Simulation summary

InTaSe2 [P-6m2], (0001) surface; r2SCAN (remark: on the In side of (0001), next to In); DFT-r2SCAN reaction barrier for CO₂ dissociation from the adsorbed molecular precursor 1.30 eV; CO₂ dissociation barrier starting from the gas-phase molecule at the r2SCAN level 1.25 eV; r2SCAN transition-state energy for CO₂ dissociation 1.25 eV
(111)-oriented Pt₂ZnAl surface [P4/mmm]; r2SCAN (remark: on (111), C next to Pt, O to Al and Zn); DFT-r2SCAN reaction barrier for CO₂ dissociation from the adsorbed molecular precursor 0.37 eV; CO₂ dissociation barrier starting from the gas-phase molecule at the r2SCAN level 0.12 eV; r2SCAN dissociative adsorption energy of CO₂ (adjacent fragments) -0.16 eV; r2SCAN transition-state energy for CO₂ dissociation 0.12 eV
(201)-oriented SrLaPt₆P₂ surface [P4mm]; r2SCAN (remark: on the Pt side of (201), C next to Pt, O to La and Pt); DFT-r2SCAN reaction barrier for CO₂ dissociation from the adsorbed molecular precursor 1.42 eV; CO₂ dissociation barrier starting from the gas-phase molecule at the r2SCAN level 0.55 eV; r2SCAN dissociative adsorption energy of CO₂ (adjacent fragments) 0.39 eV; r2SCAN transition-state energy for CO₂ dissociation 0.55 eV
(112)-oriented Ni₄H₃ surface [I4/mmm]; r2SCAN (remark: on (112), next to Ni); DFT-r2SCAN reaction barrier for CO₂ dissociation from the adsorbed molecular precursor 0.44 eV; r2SCAN transition-state energy for CO₂ dissociation 0.26 eV; r2SCAN dissociative adsorption energy of CO₂ (adjacent fragments) -1.20 eV